First-principles data

DD-PBE0 on HSE06 geometries gives a Sc_Hf-Ti_Hf pair in monoclinic HfO₂ (charge 0, spin 1/2, about C1 symmetry, nucleus: Hf with 7 O at 2.05 to 2.23 Å, 2.23 Å from the atom with the most spin) (remark: a lower, rearranged state exists; the isotropic part lacks core polarization) a ¹⁷⁷Hf Fermi contact hyperfine interaction of -15.7 MHz and a ¹⁷⁷Hf anisotropic hyperfine parameter b (A∥ = a + 2b) of -0.61 MHz.